Computed values

r2SCAN meta-GGA gives Sc2In2Zr2N3 in P-3m1, no. 164 a ρ of 6.48 g/cm³, an energy relative to competing phases of 121 meV atom⁻¹, a cohesive energy of 5.72 eV/atom and a density of states at the Fermi level of 0.52 per eV per atom.